First-principles data

[TM] phenacite-type Ge3N4, (0001) slab, slab thickness = 7.7 Å: computed bandgap = 1.10 eV
[AM05] trigonal Nb4Pb2Ba3O15 (P3m1, #156): computed bandgap = 2.79 eV
[r2SCAN] orthorhombic Zn2Cd2La4Sb3PO4 (Fmm2, #42): computed bandgap = 0.74 eV
[mBJ] orthorhombic ZnAs2 (Pna21, #33): computed bandgap = 1.51 eV; vs expt.: ZnAs2 (P21/c): band gap 0.9 eV (298 K)
[HSE06] tetragonal Ir2LaGeSi (I4mm, #107), (100) slab, slab thickness = 16.5 Å: computed bandgap = 0.00 eV
[r2SCAN+SOC] RhPtGe2 (Pmn21), (010) surface, 5.5 Å film: computed bandgap = 0.00 eV
[TM] LiNbRhIn (F-43m): computed bandgap = 0.63 eV
[HISS+SOC] hexagonal SnFrAs (P63mc, #186), (10-10) slab, slab thickness = 11.0 Å: computed bandgap = 0.00 eV
[r2SCAN] CaNiSnGe2 (Fmm2): computed bandgap = 0.00 eV
[SCAN+rVV10] tetragonal AlBaSiF (P4/nmm, #129), (101) slab, slab thickness = 11.5 Å (remark: doubtful: the gap is so narrow that the bands may be crossed or inverted): computed bandgap = 0.03 eV
[OFR2] orthorhombic InAg3 (Pmmn, #59): computed bandgap = 0.00 eV
[HSE06] PdRh, (0001)-cut slab, thickness ≈ 9 Å, indexed as {0001} in the underlying hexagonal cell, Ni substituted for the outermost Pd: computed bandgap = 0.00 eV
[HSE06] tetragonal FeSc2Mg (P4/mmm, #123), (110) slab, slab thickness = 8.8 Å: computed bandgap = 0.00 eV
[MS-B86bl] triclinic AuInAs2 (P-1, #2): computed bandgap = 0.00 eV
[HSE06@PBE] triclinic LiC2HO2 (P-1, #2): computed bandgap = 4.62 eV
[mBEEF] tetragonal Ir3Ru (P4/mmm, #123), (110) slab, slab thickness = 7.6 Å: computed bandgap = 0.00 eV
[r2SCAN+rVV10] hexagonal HfBe2 (P6/mmm, #191), (11-20) slab, slab thickness = 3.8 Å: computed bandgap = 0.00 eV
[HSE12s] VSi2O6 (C2/c), (001) surface, 7.5 Å film (remark: doubtful: the run may have ended in a false, metastable or unconverged electronic or spin state): computed bandgap = 0.00 eV
[HISS] CsRhSe2 (P-3m1), (11-20) surface, 7.7 Å film: computed bandgap = 1.59 eV
[HSE06] orthorhombic LiO3 (Imm2, #44): computed bandgap = 0.00 eV
[HSE03] Zn3Au3Ca, (0001)-cut slab, roughly 10 angstroms thick, using the ordered phase's crystallographic axes: computed bandgap = 0.00 eV
[HSE12s] tetragonal Ni8P (I4/mmm, #139): computed bandgap = 0.00 eV
[r2SCAN] tetragonal ScAsS (P4/nmm, #129), (100) slab, slab thickness = 9.1 Å: computed bandgap = 0.00 eV
[r2SCAN] orthorhombic LaCa3Ge2 (Pmc21, #26), (110) slab, slab thickness = 12.7 Å: computed bandgap = 0.00 eV